Calculated properties

Task: estimate the ωB97M-V/SMD//B3LYP-D4 with no outer waters result for the uncharged aqueous species [V(C<sub>6</sub>H<sub>5</sub>O<sub>7</sub>)(H<sub>2</sub>O)<sub>3</sub>] (octahedral, triplet, ligand bound by 1 alcohol O and 2 carboxyl O, protonated at carboxyl O; ligand, in any protonation state: citrate).
Answer: V–O Wiberg bond order to the ligand's alcohol group 0.72, lowest Wiberg bond index (WBI) among the V–carboxyl O bonds 0.41, highest WBI among the bonds from V to the ligand's carboxyl O atoms 0.46, lowest V–O(H2O) WBI 0.27 and largest V–water Wiberg bond order 0.31